DFT results

Formula	Symmetry	Case	Method	Remark	Result
(100)-oriented tetragonal InMgCa surface	P4/nmm	4.4 Å film	r²SCAN	-	density of states within about 0.2 eV of the Fermi level 0.713 states/eV per atom
(110)-oriented tetragonal Ti<sub>5</sub>Te<sub>4</sub> surface	I4/m	7.1 Å film	r²SCAN+SOC	-	density of states within about 0.2 eV of the Fermi level 0.723 states/eV per atom
tetragonal RhZrMg	P4/nmm	-	HSE12s	-	density of states within about 0.2 eV of the Fermi level 0.394 states/eV per atom
(010)-oriented orthorhombic SnMnSb<sub>2</sub>O<sub>8</sub> surface	Cmmm	6.8 Å film	GGA-PBEsol	not the ground state	density of states within about 0.2 eV of the Fermi level 0.177 states/eV per atom; spin polarisation near the Fermi level 72.15 %; largest spin moment on one atom 3.935 μB
(010)-oriented orthorhombic Sn<sub>2</sub>ZnNiPt<sub>2</sub>La<sub>3</sub> surface	Amm2	19.4 Å film	r²SCAN+rVV10	-	density of states within about 0.2 eV of the Fermi level 0.628 states/eV per atom
monoclinic Zr<sub>2</sub>SSe<sub>2</sub>Te	Cm	-	rev-vdW-DF2	-	density of states within about 0.2 eV of the Fermi level 0.098 states/eV per atom
(001)-oriented orthorhombic IrScY surface	Pnma	17.1 Å film	vdW-DF3-opt2	-	density of states within about 0.2 eV of the Fermi level 0.955 states/eV per atom
Fe4Rh5Zn	P4/mmm	(101) surface, 11.6 Å film	GGA-PBEsol	-	density of states within about 0.2 eV of the Fermi level 0.758 states/eV per atom; spin polarisation near the Fermi level -46.76 %; largest spin moment on one atom 3.213 μB
(100)-oriented tetragonal Hf<sub>3</sub>Si surface	I4/mmm	4.1 Å film	SCAN+rVV10	-	density of states within about 0.2 eV of the Fermi level 1.241 states/eV per atom
PdAuIn	R-3m	-	r²SCAN+SOC	-	density of states within about 0.2 eV of the Fermi level 0.395 states/eV per atom
OsMgO<sub>4</sub>	-	slab cut parallel to the (010) plane, about 13 Å thick ({110} on the underlying tetragonal axes), with S for the outermost O	GGA-PBEsol	-	density of states within about 0.2 eV of the Fermi level 0.444 states/eV per atom; spin polarisation near the Fermi level 24.88 %
NbZr<sub>3</sub>Hf	-	slab cut parallel to the (010) plane, about 14 Å thick (on the ordered crystal's own axes)	MS-B86bl	-	density of states within about 0.2 eV of the Fermi level 1.310 states/eV per atom
(001)-oriented orthorhombic AlCuNi surface	Cmcm	9.5 Å film	EV93	-	density of states within about 0.2 eV of the Fermi level 0.443 states/eV per atom
(0001)-oriented trigonal AlFe<sub>2</sub> surface	P-3m1	10.2 Å film	DFT-LDA	-	density of states within about 0.2 eV of the Fermi level 0.753 states/eV per atom; spin polarisation near the Fermi level -27.35 %; largest spin moment on one atom 2.239 μB; magnetocrystalline anisotropy (positive for an easy axis) -0.078 meV/atom; magnetocrystalline anisotropy per area of the film (positive for an easy axis) -1.109 mJ/m²; orbital moment of the most magnetic element 0.049 μB
LaRu2Sb2	-	(101) film, about 8 Å thick (on the ordered crystal's own axes)	MS0	-	density of states within about 0.2 eV of the Fermi level 0.791 states/eV per atom
Ti2SnPtSe8	C2/m	sheet, 2 layers	rVV10	-	density of states within about 0.2 eV of the Fermi level 0.226 states/eV per atom
(001)-oriented rock-salt neptunium antimonide surface	-	18.4 Å film	PBEsol+D3(BJ)-ATM	-	density of states within about 0.2 eV of the Fermi level 4.161 states/eV per atom; spin polarisation near the Fermi level 96.23 %; largest spin moment on one atom 3.632 μB
(100)-oriented tetragonal Al<sub>4</sub>Ca surface	I4/mmm	4.3 Å film	HISS	doubtful	density of states within about 0.2 eV of the Fermi level 0.399 states/eV per atom
ZnHf<sub>2</sub>N	-	slab cut parallel to the (11-20) plane, about 10 Å thick (on the ordered crystal's own axes), with Cd for the outermost Zn	HSE	-	density of states within about 0.2 eV of the Fermi level 0.327 states/eV per atom
(110)-oriented tetragonal Au<sub>2</sub>InSb surface	P4/mmm	8.4 Å film	HISS	doubtful	density of states within about 0.2 eV of the Fermi level 0.292 states/eV per atom
NiCaSi<sub>2</sub>	-	slab cut parallel to the (11-20) plane, about 8 Å thick (on the ordered crystal's own axes), with La for the outermost Ca	GGA-PBEsol	-	density of states within about 0.2 eV of the Fermi level 0.436 states/eV per atom
tetragonal Bi<sub>4</sub>Y<sub>5</sub>S	I4/m	-	HSE03	-	density of states within about 0.2 eV of the Fermi level 0.218 states/eV per atom
(001)-oriented orthorhombic NbSrO<sub>3</sub> surface	-	8.5 Å film	HSE	-	density of states within about 0.2 eV of the Fermi level 0.283 states/eV per atom
(110)-oriented tetragonal Pd<sub>3</sub>Hf<sub>5</sub> surface	P4/mmm	9.1 Å film	r²SCAN	-	density of states within about 0.2 eV of the Fermi level 0.756 states/eV per atom
(100)-oriented tetragonal HfNi<sub>2</sub>Ge<sub>2</sub> surface	P4/nmm	3.8 Å film	WC	-	density of states within about 0.2 eV of the Fermi level 0.656 states/eV per atom
(101)-oriented tetragonal Ti<sub>2</sub>Te surface	I4/mmm	13.0 Å film	r²SCAN	-	density of states within about 0.2 eV of the Fermi level 1.189 states/eV per atom
cubic lanthanum monoxide (LaO)	I-43m	-	TM	-	density of states within about 0.2 eV of the Fermi level 0.722 states/eV per atom
(001)-oriented monoclinic AlPd<sub>8</sub>Fe<sub>2</sub> surface	C2/m	17.4 Å film	r²SCAN	-	density of states within about 0.2 eV of the Fermi level 0.569 states/eV per atom; spin polarisation near the Fermi level -44.46 %; largest spin moment on one atom 3.577 μB
(100)-oriented tetragonal GaAu<sub>2</sub>La<sub>2</sub> surface	P4/mbm	11.8 Å film	GGA-PBEsol	-	density of states within about 0.2 eV of the Fermi level 0.867 states/eV per atom
NiBi3	Pnma	(010) surface, 8.2 Å film	DFT-LDA	-	density of states within about 0.2 eV of the Fermi level 0.445 states/eV per atom
(10-10)-oriented hexagonal PdNbSi surface	P-62m	14.8 Å film	HSE12s	-	density of states within about 0.2 eV of the Fermi level 0.454 states/eV per atom
(001)-oriented orthorhombic Ga<sub>5</sub>CrTi<sub>6</sub> surface	Immm	12.0 Å film	r²SCAN	-	density of states within about 0.2 eV of the Fermi level 0.975 states/eV per atom